Simulation summary

crystal	case	theory	remark	thermochemical onset at 0 K [eV]
gas-phase ion-pair formation e⁻ + LaH(OEt)2 → LaH(OEt)⁺ + OEt⁻ + e⁻	-	B2GP-PLYP-D3(BJ)//ωB97X-D3(BJ)	not checked against measurements	8.26
gas-phase ion-pair formation e⁻ + SeCl(NHtBu) → SeCl⁻ + NHtBu⁺ (rearranged) + e⁻	-	r2SCAN-D4//ωB97X-D3(BJ)	not checked against measurements	5.13
electron-impact ion-pair formation from gas-phase NbCl₅(AsH₃) giving NbCl₄(AsH₃)⁺ and Cl⁻	-	CCSD(T)//ωB97X-D3(BJ)	not checked against measurements	6.82
gas-phase DEA channel ZrF₄(NH₃) + e⁻ → ZrF₄⁻ + NH₃	-	CCSD(T)//ωB97X-D3(BJ)	not checked against measurements	0.42
gas-phase dissociative electron attachment e⁻ + Pt(CO)3(CNMe) → Pt(CO)3 + CNMe⁻ (as loosely held pieces)	CNMe: methyl isocyanide	PBE0-D3(BJ)//ωB97X-D3(BJ)	not checked against measurements	1.26
the gas-phase dissociative ionization e⁻ + VCpF → VCp⁺ + F + 2 e⁻	-	CCSD(T)//ωB97X-D3(BJ)	not checked against measurements	12.39
the gas-phase dissociative ionization e⁻ + AlMe2(NC4H8) → AlMe(NC4H8)⁺ + CH3 + 2 e⁻	ligand: pyrrolidino	CCSD(T)//ωB97X-D3(BJ)	not checked against measurements	9.73
gas-phase dissociative ionization e⁻ + Fe(CO)4(PMe3) → Fe(CO)4⁺ + PMe3 + 2 e⁻	-	B2GP-PLYP-D3(BJ)//ωB97X-D3(BJ)	not checked against measurements; the double hybrid and the other functionals disagree; a ground state's spin is unsure	11.70
the gas-phase ion-pair formation e⁻ + SbMe2(NEtMe) → SbMe(NEtMe)⁺ + CH3⁻ + e⁻	-	ωB97M-V//ωB97X-D3(BJ)	not checked against measurements	8.74
gas-phase dissociative electron attachment e⁻ + Nb(SiMe3)Cl4 → Nb(SiMe3)Cl3⁻ + Cl	-	r2SCAN-D4//ωB97X-D3(BJ)	not checked against measurements	1.28
Pt(OH)⁺ + acac + 2 e⁻ dissociative-ionization channel of e⁻ + Pt(OH)(acac) in the gas phase	acac: acetylacetonato	PBE0-D3(BJ)//ωB97X-D3(BJ)	not checked against measurements	12.61
gas-phase dissociative electron attachment e⁻ + AsMe2(tBu) → AsMe(tBu) + CH3⁻	-	CCSD(T)//ωB97X-D3(BJ)	not checked against measurements	2.70
gas-phase ion-pair formation e⁻ + WO2(OMe)2 → WO(OMe)2⁺ + O⁻ + e⁻	-	CCSD(T)//ωB97X-D3(BJ)	not checked against measurements	12.77
gas-phase ion-pair formation e⁻ + MnCp(C2H4)(CO)2 → Mn(C2H4)(CO)2⁺ + Cp⁻ + e⁻	-	PBE0-D3(BJ)//ωB97X-D3(BJ)	not checked against measurements; the double hybrid and the other functionals disagree	8.06
gas-phase dissociative ionization e⁻ + FeCpMe(CO)2 → FeCpMe(CO)⁺ + CO + 2 e⁻	-	r2SCAN-D4//ωB97X-D3(BJ)	not checked against measurements; a ground state's spin is unsure	9.08
the gas-phase dissociative electron attachment e⁻ + B(CH2SiMe3)Cl2 → B(CH2SiMe3)Cl + Cl⁻	-	CCSD(T)//ωB97X-D3(BJ)	not checked against measurements	1.68
gas-phase dissociative ionization e⁻ + Sn(iPr)(NMe2)2 → Sn(iPr)(NMe2) + NMe2⁺ (rearranged) + 2 e⁻	-	ωB97M-V//ωB97X-D3(BJ)	not checked against measurements	6.86
gas-phase ion-pair formation e⁻ + La(NH2)(NEtMe)2 → La(NEtMe)2⁺ (rearranged) + NH2⁻ + e⁻	-	PBE0-D3(BJ)//ωB97X-D3(BJ)	not checked against measurements	7.79
gas-phase dissociative ionization e⁻ + Cu(acac)(thf) → Cu(acac) + THF⁺ + 2 e⁻	acac: acetylacetonato, thf: tetrahydrofuran	PBE0-D3(BJ)//ωB97X-D3(BJ)	not checked against measurements	9.92
gas-phase dissociative ionization e⁻ + SnCl3(NMe2) → SnCl2(NMe2) + Cl⁺ + 2 e⁻	-	CCSD(T)//ωB97X-D3(BJ)	not checked against measurements	16.26
the gas-phase dissociative ionization e⁻ + C2F5CH=CH2 → CH2CHCF2 + CF3⁺ + 2 e⁻	parent molecule: 3,3,4,4,4-pentafluoro-1-butene	CCSD(T)//ωB97X-D3(BJ)	-	12.72
gas-phase reaction Co(CO)₂(NO)(tetrahydrofuran) + e⁻ → Co(CO)₂(NO)⁻ + tetrahydrofuran⁺ + e⁻	thf: tetrahydrofuran	B2GP-PLYP-D3(BJ)//ωB97X-D3(BJ)	not checked against measurements	8.48
the gas-phase dissociative ionization e⁻ + Fe(dmbd)(CO)3 → Fe(CO)3 + dmbd⁺ + 2 e⁻	dmbd: 2,3-dimethylbutadiene	B2GP-PLYP-D3(BJ)//ωB97X-D3(BJ)	not checked against measurements; the double hybrid and the other functionals disagree; spin-contaminated	12.24
gas-phase dissociative ionization e⁻ + NiH(iPr-amd) → NiH + iPr-amd⁺ (rearranged) + 2 e⁻	iPr-amd: N,N'-diisopropylacetamidinato	r2SCAN-D4//ωB97X-D3(BJ)	not checked against measurements	8.91